Calculated properties

formula & space group & functional & remark & enthalpy of mixing ΔH$_{mix}$ from the P-1 end members InAlS$_{2}$ and InGaS$_{2}$ [meV per atom] \\
\hline
In2AlGaS4 & C2 & B1WC & doubtful: it includes the strain energy of another functional's geometry & 1.175 \\